Simulation summary

InAg2AsTe4 (I-4, tetragonal)
functional: DSH
calculated largest spacing between adjacent energy levels near the Fermi level: 1.176 eV
calculated occupied-unoccupied gap: 1.176 eV

ScMgNO (P4/mmm, tetragonal), Cd_Sc, 1 in 8
functional: HSE06
calculated largest spacing between adjacent energy levels near the Fermi level: 2.141 eV
calculated occupied-unoccupied gap: 0.000 eV

scandium sesquitelluride (P-1, triclinic), V_Te^{0} (5-fold site), 30-atom cell
functional: DD-r2SCANH
remark: doubtful: the moment doesn't fit the electron count, so bands are partly filled on this k-mesh
calculated largest spacing between adjacent energy levels near the Fermi level: 0.615 eV
calculated occupied-unoccupied gap: 0.000 eV
net spin magnetic moment per cell: 1 Bohr magnetons
largest single-site spin moment (m_max): 0.131 Bohr magnetons

Al3CrZn2O8 (R-3m, rhombohedral)
functional: HISS
calculated largest spacing between adjacent energy levels near the Fermi level: 6.501 eV
calculated occupied-unoccupied gap: 6.501 eV
largest single-site spin moment (m_max): 2.628 Bohr magnetons

chalcopyrite magnesium silicon diphosphide, Cd_Mg, 1 in 16
functional: MN12-SX
calculated largest spacing between adjacent energy levels near the Fermi level: 2.026 eV
calculated occupied-unoccupied gap: 2.026 eV
experiment: undoped MgSiP2 (chalcopyrite, I-42d): band gap = 2.03 eV

Ga2In4P3As3 (P-4m2, tetragonal), In_Ga^{0}, 24-atom cell
functional: HSE06
calculated largest spacing between adjacent energy levels near the Fermi level: 1.116 eV
calculated occupied-unoccupied gap: 1.116 eV

silicon(II) chloride (Pnma, orthorhombic)
functional: HSE06+D3(BJ)
calculated largest spacing between adjacent energy levels near the Fermi level: 2.796 eV
calculated occupied-unoccupied gap: 2.796 eV

orthorhombic zinc silicon nitride, Br_N (site 1 of 2), 6.25% Br
functional: DD-RSH-CAM
remark: doubtful: the cells may differ in a second way, such as a distortion that only some of them made, so their differences needn't come from the stated change
calculated largest spacing between adjacent energy levels near the Fermi level: 2.744 eV
calculated occupied-unoccupied gap: 2.412 eV

CdSnO2 (Pm)
functional: rev-vdW-DF2
calculated largest spacing between adjacent energy levels near the Fermi level: 0.375 eV
calculated occupied-unoccupied gap: 0.375 eV

TlAgLi2Cl6 (R3, rhombohedral), Sn_Tl, 1 in 4
functional: HSE06
remark: doubtful: a missing or small moment may come from starting with too little spin, or none
calculated largest spacing between adjacent energy levels near the Fermi level: 2.430 eV
calculated occupied-unoccupied gap: 0.000 eV

RuNiLaBaO6 (I-4, tetragonal)
functional: r2SCAN0
calculated largest spacing between adjacent energy levels near the Fermi level: 3.529 eV
calculated occupied-unoccupied gap: 3.529 eV
largest single-site spin moment (m_max): 1.913 Bohr magnetons

Sr2PbO4-type cadmium orthostannate, Zn_Sn, 1 in 4
functional: ωB97X
remark: doubtful: the run may have ended in a false, metastable or unconverged electronic or spin state
calculated largest spacing between adjacent energy levels near the Fermi level: 1.019 eV
calculated occupied-unoccupied gap: 0.000 eV